- ZnCdS2 in F-43m, neutral S vacancy defect (next to 4 Cd), 32-site supercell, all Δμ = 0 relative to the elemental phases: HSE06 defect formation energy 2.21 eV
- SnGa2La5 in I4/mcm, neutral Ga-on-Sn antisite defect, 32-site supercell, all Δμ = 0 relative to the elemental phases: SevenNet-0 (machine-learned potential) defect formation energy 0.86 eV
- Ga5MoHf2 in I4/mmm, neutral Ga vacancy defect (next to 6 Ga, 4 Hf and 2 Mo), 32-site supercell, all Δμ = 0 relative to the elemental phases: r2SCAN defect formation energy 1.55 eV
- IrBaSbO6 in P312, neutral O vacancy defect, 27-site supercell, all Δμ = 0 relative to the elemental phases: r2SCAN+D3(BJ)-ATM (remark: doubtful: it includes the strain energy of another functional's geometry) defect formation energy 3.30 eV
- CdNiF6 in R-3, neutral Ni self-interstitial, 32-site supercell, all Δμ = 0 relative to the elemental phases: PBEsol defect formation energy -1.80 eV
- La2PdAs2 in P63/mmc, neutral As-on-Pd antisite, 30-atom cell, from the pure elements: optB88-vdW (remark: doubtful: it includes the strain energy of another functional's geometry) defect formation energy 1.38 eV
- Mo2Ta2S3Se5 in P3m1, neutral S-on-Mo antisite defect (site 1 of 2), 36-site supercell, all Δμ = 0 relative to the elemental phases: r2SCAN+rVV10 defect formation energy 5.53 eV
- Al2Ga3Sr3 in P21/m, neutral Ga vacancy defect (9-fold site), 32-site supercell, all Δμ = 0 relative to the elemental phases: PBEsol defect formation energy 1.36 eV
- HfCu2SSe2 in P-1, neutral S vacancy defect, 24-site supercell, all Δμ = 0 relative to the elemental phases: vdW-DF3-opt1 (remark: doubtful: it includes the strain energy of another functional's geometry) defect formation energy 4.12 eV
- LaScZn4 in F-43m, neutral Zn-on-Sc antisite, 24-atom cell, from the pure elements: r2SCAN+SOC defect formation energy 0.89 eV
- ZnSc2Y in P4mm, neutral Zn-on-Sc antisite defect (13-fold site), 32-site supercell, all Δμ = 0 relative to the elemental phases: HSE06 (remark: doubtful: it includes the strain energy of another functional's geometry) defect formation energy -0.14 eV
- CoY7I12 in R-3, neutral I vacancy defect (site 1 of 2), 40-site supercell, all Δμ = 0 relative to the elemental phases: HSE06 (remark: doubtful: it includes the strain energy of another functional's geometry) defect formation energy 3.21 eV
- CdSn4Se5 in I4, neutral Se vacancy (next to 1 Cd and 5 Sn), 30-atom cell, from the pure elements: HSE06 (remark: doubtful: it includes the strain energy of another functional's geometry) defect formation energy 1.70 eV
- BiInAu in P3m1, neutral Bi-on-In antisite defect (site 3 of 3), 36-site supercell, all Δμ = 0 relative to the elemental phases: MACE-MPA-0 (machine-learned potential) defect formation energy 0.34 eV
- AlCu3Ca2Ge4 in P-4m2, neutral N interstitial defect, 30-site supercell, all Δμ = 0 relative to the elemental phases: r2SCAN defect formation energy 1.06 eV
- Bi2Pd3S2 in I213, neutral Pd-on-Bi antisite defect, 28-site supercell, all Δμ = 0 relative to the elemental phases: LDA (remark: doubtful: it includes the strain energy of another functional's geometry) defect formation energy 1.87 eV